Computed values

Cu3 Eu1 Pd2 (P6/mmm, #191)
functional: DFT-r2SCAN
σ_abs/V for a small spherical nanoparticle in water at λ = 400–700 nm: 20 μm²/μm³
σ_abs/V for a small spherical nanoparticle in water at λ = 700–1350 nm: 5.9 μm²/μm³

Ga2 Mg3 Rh1 (Immm, #71)
functional: DFT-r2SCAN
σ_abs/V for a small spherical nanoparticle in water at λ = 400–700 nm: 19 μm²/μm³
σ_abs/V for a small spherical nanoparticle in water at λ = 700–1350 nm: 5.1 μm²/μm³

Ca2 Pd1 Pt3 Zn4 (P-4m2, #115)
functional: DFT-r2SCAN
σ_abs/V for a small spherical nanoparticle in water at λ = 400–700 nm: 21 μm²/μm³
σ_abs/V for a small spherical nanoparticle in water at λ = 700–1350 nm: 4.7 μm²/μm³

N1 Ti3 Zn1 (P63/mmc, #194)
functional: DFT-r2SCAN
σ_abs/V for a small spherical nanoparticle in water at λ = 400–700 nm: 14 μm²/μm³
σ_abs/V for a small spherical nanoparticle in water at λ = 700–1350 nm: 4.1 μm²/μm³

Al1 B1 Ta1 (Cmcm, #63)
functional: DFT-r2SCAN
σ_abs/V for a small spherical nanoparticle in water at λ = 400–700 nm: 7.9 μm²/μm³
σ_abs/V for a small spherical nanoparticle in water at λ = 700–1350 nm: 8.0 μm²/μm³

Ba1 Cu2 Sb2 (P4/nmm, #129)
functional: DFT-r2SCAN
σ_abs/V for a small spherical nanoparticle in water at λ = 400–700 nm: 13 μm²/μm³
σ_abs/V for a small spherical nanoparticle in water at λ = 700–1350 nm: 11 μm²/μm³

Al1 Ga6 Sn1 (P4/mmm, #123)
functional: DFT-r2SCAN
σ_abs/V for a small spherical nanoparticle in water at λ = 400–700 nm: 2.4 μm²/μm³
σ_abs/V for a small spherical nanoparticle in water at λ = 700–1350 nm: 0.87 μm²/μm³

Au10 Ba1 In1 (Pmmm, #47)
functional: DFT-r2SCAN
σ_abs/V for a small spherical nanoparticle in water at λ = 400–700 nm: 24 μm²/μm³
σ_abs/V for a small spherical nanoparticle in water at λ = 700–1350 nm: 4.8 μm²/μm³

Al11 Ba3 (Immm, #71)
functional: DFT-r2SCAN
σ_abs/V for a small spherical nanoparticle in water at λ = 400–700 nm: 12 μm²/μm³
σ_abs/V for a small spherical nanoparticle in water at λ = 700–1350 nm: 4.4 μm²/μm³

Ca2 Pd3 Zn1 (R-3m, #166)
functional: DFT-r2SCAN
σ_abs/V for a small spherical nanoparticle in water at λ = 400–700 nm: 23 μm²/μm³
σ_abs/V for a small spherical nanoparticle in water at λ = 700–1350 nm: 4.3 μm²/μm³

Ga2 Sn1 (I4/mmm, #139)
functional: DFT-r2SCAN
σ_abs/V for a small spherical nanoparticle in water at λ = 400–700 nm: 2.7 μm²/μm³
σ_abs/V for a small spherical nanoparticle in water at λ = 700–1350 nm: 0.85 μm²/μm³

La3 P1 Te2 (Immm, #71)
functional: r2SCAN+rVV10
σ_abs/V for a small spherical nanoparticle in water at λ = 400–700 nm: 8.5 μm²/μm³
σ_abs/V for a small spherical nanoparticle in water at λ = 700–1350 nm: 22 μm²/μm³

Ir1 Pt1 Ti1 Zn1 (I-4m2, #119)
functional: DFT-r2SCAN
σ_abs/V for a small spherical nanoparticle in water at λ = 400–700 nm: 9.4 μm²/μm³
σ_abs/V for a small spherical nanoparticle in water at λ = 700–1350 nm: 3.9 μm²/μm³

Cu1 Mg4 Rh1 (P4/mmm, #123)
functional: DFT-r2SCAN
σ_abs/V for a small spherical nanoparticle in water at λ = 400–700 nm: 18 μm²/μm³
σ_abs/V for a small spherical nanoparticle in water at λ = 700–1350 nm: 4.7 μm²/μm³

Al2 Au2 Ca1 (I4/mmm, #139)
functional: DFT-r2SCAN
σ_abs/V for a small spherical nanoparticle in water at λ = 400–700 nm: 24 μm²/μm³
σ_abs/V for a small spherical nanoparticle in water at λ = 700–1350 nm: 3.7 μm²/μm³

LaNiSn (C2/m)
functional: DFT-r2SCAN
σ_abs/V for a small spherical nanoparticle in water at λ = 400–700 nm: 16 μm²/μm³
σ_abs/V for a small spherical nanoparticle in water at λ = 700–1350 nm: 7.2 μm²/μm³

As1 Pd2 Sb1 Sr1 (P4/nmm, #129)
functional: DFT-r2SCAN
σ_abs/V for a small spherical nanoparticle in water at λ = 400–700 nm: 35 μm²/μm³
σ_abs/V for a small spherical nanoparticle in water at λ = 700–1350 nm: 5.0 μm²/μm³

B2 CuBe
functional: DFT-r2SCAN
σ_abs/V for a small spherical nanoparticle in water at λ = 400–700 nm: 54 μm²/μm³
σ_abs/V for a small spherical nanoparticle in water at λ = 700–1350 nm: 0.39 μm²/μm³

Ca2 Ge4 Pt1 Rh3 (P-4m2, #115)
functional: DFT-r2SCAN
σ_abs/V for a small spherical nanoparticle in water at λ = 400–700 nm: 27 μm²/μm³
σ_abs/V for a small spherical nanoparticle in water at λ = 700–1350 nm: 4.6 μm²/μm³

Au1 Ga1 Sn2 (R3m, #160)
functional: DFT-r2SCAN
σ_abs/V for a small spherical nanoparticle in water at λ = 400–700 nm: 9.6 μm²/μm³
σ_abs/V for a small spherical nanoparticle in water at λ = 700–1350 nm: 2.3 μm²/μm³

Al1 C2 Ta1 Ti2 (P63/mmc, #194)
functional: DFT-r2SCAN
σ_abs/V for a small spherical nanoparticle in water at λ = 400–700 nm: 13 μm²/μm³
σ_abs/V for a small spherical nanoparticle in water at λ = 700–1350 nm: 4.8 μm²/μm³

In2 Ti1 Zr1 (P4/mmm, #123)
functional: DFT-r2SCAN
σ_abs/V for a small spherical nanoparticle in water at λ = 400–700 nm: 15 μm²/μm³
σ_abs/V for a small spherical nanoparticle in water at λ = 700–1350 nm: 6.1 μm²/μm³

W3Al2GeSi3 (C2)
functional: DFT-r2SCAN
σ_abs/V for a small spherical nanoparticle in water at λ = 400–700 nm: 6.6 μm²/μm³
σ_abs/V for a small spherical nanoparticle in water at λ = 700–1350 nm: 2.7 μm²/μm³

Sr2Zn4Ge3Si (P-4m2)
functional: DFT-r2SCAN
σ_abs/V for a small spherical nanoparticle in water at λ = 400–700 nm: 10 μm²/μm³
σ_abs/V for a small spherical nanoparticle in water at λ = 700–1350 nm: 7.2 μm²/μm³